When the (10-10) surface of CuAl3 (P-3m1) (9.6 Å film) is calculated with PBE (remark: doubtful: it includes the strain energy of another functional's geometry), the surface energy σ is 0.63 J m-2.